DFT results

| Crystal | Method | Remark | ΔE_rxn (species adsorbed separately) [eV] |
|---|---|---|---|
| Ru(PF2)2* fragmentation step giving Ru(PF2)* + PF2* on an Ru(0001) slab | r2SCAN+rVV10//rev-vdW-DF2 | this method puts whole depositions too far uphill | 0.16 |